{"compound": "KTlInBr3", "space_group": "Imm2", "method": "DFT (LDA)", "formation energy referenced to the Immm phases of KTl2Br3 and KIn2Br3 [meV per atom]": 0.035}